Compound; Symmetry; Functional; Result
rock-salt vanadium mononitride; Fm-3m; r²SCAN; "permittivity at 633 nm (ε1) 2.0; permittivity at 633 nm (ε2) 10"
orthorhombic Y6Ir5Pd; Immm; r²SCAN; "absorption of a small sphere in water (400 to 700 nm) 25 μm²/μm³; absorption of a small sphere in water (700 to 1350 nm) 4.7 μm²/μm³"